Q: What does r²SCAN give for an isolated Ga solute atom in Mo$_{5}$Ge$_{3}$ in #140 (remark: it replaces Ge; with a chemical potential of -0.14 eV for the replaced atom)?
A: The heat of solution from its element is -0.59 eV.

Q: What does r²SCAN give for a (001) slab of AlYSi in #63 (outermost layer a half-occupied layer of Al, subsurface YSi)?
A: The surface energy is 1.26 J/m2.

Q: What does r²SCAN give for the (101) surface of alpha-WB in I41/amd (ending in half a plane of B over B and, on the other side, ending in half a plane of B over W and B)?
A: The mean surface energy is 3.60 J/m² and the mean tensile surface stress averaged over directions is 3.4 N/m.

Task: estimate the HSE result for Bi on Si's site next to interstitial H in diamond cubic Si in Fd-3m.
Answer: net spin moment (charge 0) 0 μB

Q: What does r²SCAN give for the (11-21) surface of ZrRuAs in P-62m (ending in 2 As over 2 Zr)?
A: The work function is 3.92 eV.

Q: What does HSE give for a sulfur-on-cadmium antisite defect in CdS in #186 (2b site (1/3, 2/3, 0.17))?
A: The transition level above valence band (-1/-2) is 1.98 eV and the transition level below conduction band (-1/-2) is 0.19 eV.

Q: What does r2SCAN with HSE06 band edges give for a tellurium-for-antimony substitution in GaPt$_{2}$Zr$_{2}$Sb in #122 (at the chemical potential limit most favorable to the defect)?
A: The formation energy with Fermi level at valence band top (charge +1) is -0.37 eV and the formation energy with Fermi level at valence band top (charge 0) is 1.00 eV.

Q: What does r²SCAN give for ZrSc$_{2}$O in #194?
A: The formation energy is -1.58 eV/atom.

Task: estimate the r2SCAN+rVV10 result for a (001) slab of SnIn$_{2}$CdAs$_{4}$ in #121 (outermost layer a half-occupied layer of In, subsurface 2 As).
Answer: surface energy 0.84 J/m2

Task: estimate the r²SCAN result for the (010) surface of orthorhombic YF3 in Pnma (ending in F over YF, from the bulk band edges).
Answer: electron affinity 0.99 eV

Task: estimate the r2SCAN+rVV10 with HSE06 band edges result for a fluorine-for-sulfur substitution in Ac$_{3}$Si$_{2}$S$_{8}$I in #15 (Wyckoff position 8f (0.07, 0.15, 0.54), at the chemical potential limit most favorable to the defect).
Answer: formation energy with Fermi level in mid gap 0.98 eV

Q: What does r²SCAN give for a (051) slab of Cu$_{2}$SiO$_{3}$ in #44 (outermost layer CuO, subsurface a half-occupied layer of O and Si, from the bulk band edges)?
A: The electron affinity is 4.92 eV.